First-principles data

BLYP predicts that Sr2HfZrO6 (P4/m) has a cell volume per atom of 14.6 Å³/atom.
rVV10 gives At2BrCl5 (Cm) a cell volume per atom of 31.8 Å³/atom.
DFT (PBEsol) predicts that NiPt3Pd8Tl4 intermetallic (I4/mmm) has a cell volume per atom of 16.0 Å³/atom.
DFT (r2SCAN) gives IrCo4Pt (P-3m1) a cell volume per atom of 12.4 Å³/atom.
DFT (r2SCAN) gives RuRh2 (I4/mmm) a cell volume per atom of 13.6 Å³/atom.
PET-OMat-S (machine-learned potential) predicts that In5GeSe3S (Cm) has a cell volume per atom of 24.9 Å³/atom.
PET-OMat-S (machine-learned potential) gives Co2NiGa3 intermetallic (P4/mmm) a cell volume per atom of 12.1 Å³/atom.
TM predicts that Ta2TiMo5 intermetallic (Fmmm) has a cell volume per atom of 16.1 Å³/atom.